Computed values

According to PBE0-D3(BJ), the gas-phase reaction Zr(nPr)(NMe2)3 → ZrH(NMe2)3 + propene (remark: not checked against measurements) has a reaction enthalpy change, ΔH$_{rxn}$ (298 K) of 117.3 kJ mol⁻¹ and a reaction entropy at a temperature of 298 K and a pressure of 1 bar of 168 J/(mol K).

According to ωB97M-V//PBE0-D3(BJ), the gas-phase reaction Ti(NEtMe)4 → TiH(NEtMe)3 + MeN=CHMe (remark: not checked against measurements) has a reaction enthalpy change, ΔH$_{rxn}$ (298 K) of 164.7 kJ mol⁻¹, a reaction Gibbs free energy at 298 K and 1 bar of 114 kJ mol⁻¹, a reaction Gibbs free energy at 500 K and 1 bar of 77 kJ mol⁻¹ and a reaction Gibbs free energy at 700 K and 1 bar of 40 kJ mol⁻¹.